Q: What does HSE06 on r2SCAN geometries give for an O atom (bonded to 2 In and 2 Zn; 3.82 Å from the defect) at interstitial H (charge +1; as a hydroxyl; nearest metals Zn at 2.4 Å, Zn at 2.5 Å, Zn at 2.6 Å, In at 2.7 Å and Zn at 2.9 Å) in InGaZnO$_{4}$ with an amorphous structure (remark: such values missed their lab check; a learned potential made the glass; includes a lasting rearrangement of the glass)?
A: The quadrupole coupling C_Q of ¹⁷O is 2.03 MHz.